Within r2SCAN ΔSCF on r2SCAN+rVV10 geometries, an N atom (in C9H24N3Zr; bonded to 2 C and Zr, and to Si of the surface) of reacted Zr(NEtMe)4 (split into C9H24N3Zr (on O and Si) and C3H8N (on Si)) on dried amorphous SiO2 substrate with exposed, strained silicon sites and 1.4 × 10¹⁴ free OH groups per cm² (θ = 0.69 nm⁻²) (remark: its lab check passed, but had no case like this; one small patch, and a learned potential made the glass; the surface is metastable, as it has a lower form; other products may be lower) is found to have a core-level N 1s binding energy (from the vacuum level of the adsorbate-free surface, calibrated to one measured line) of 404.65 eV.